formula  case  method  bond length C-H [Å]  bond length C-N [Å]  bond length C-C [Å]  height above the adsorbate-free surface's top heavy atom [Å]
silanol-terminated SiO₂ (α-cristobalite, (101) face) with 4.9 single ≡Si–OH sites per nm²  C atom (in a molecule with no bond to the surface; bonded to H, N and C; one of 2 alike) of intact adsorbed pyridine, coverage 0.61 per nm²  r2SCAN+rVV10  1.08  1.34  1.39  1.3